crystal; symmetry; case; theory; remark; result
CuAlW2O8; C2/c; -; PBE; doubtful: it includes the strain energy of another functional's geometry; heat of formation -2.05 eV per atom
CoAg; No. 166; pressure: 3 GPa; PBEsol; -; "DOS at EF 1.081 states/eV per atom; ⟨vF⟩ 3.419 10⁵ m/s; spin polarisation near the Fermi level -74.50 %; largest local magnetic moment (spin contribution) 1.835 μ_B"